Task: estimate the DD-PBE0 on HSE06 geometries result for Ga at the Si position neighboring a C vacancy (Ga_Si–V_C) in 4H-carborundum (P63mc, hexagonal) (4H polytype, charge 0, spin 1/2, on the hexagonal site of Si and the quasi-cubic site of C, about Cs symmetry, nucleus: Si with 3 C at 1.87 to 1.91 Å, 3.19 Å from the atom with the most spin, mean of 2 alike) (remark: the isotropic part lacks core polarization).
Answer: ²⁹Si isotropic hf coupling (A_xx + A_yy + A_zz)/3 -89.4 MHz and anisotropic ²⁹Si hyperfine constant b (A∥ = a + 2b) -9.10 MHz